PET-OMAD-S (machine-learned potential) run on ZnCd4Se5 (I-4, No. 82) (remark: without LO-TO splitting) finished: highest phonon wavenumber at q = 0 (without LO–TO splitting) = 205 cm^-1
DFT-r2SCAN run on PbCr2O6 (P-31m, No. 162) finished: DOS within ~0.2 eV of EF = 0.457 states/eV per atom, electron spin polarization in an energy window around EF = 89.39 %, highest spin moment of any atom = 1.343 μ_B
DFT-PBEsol run on In2GaAlN2P2 (Amm2) finished: ΔHf = -0.21 eV per atom
DFT (LDA) run on In4S2Te3Se (P1, No. 1) finished: calculated band gap = 0.79 eV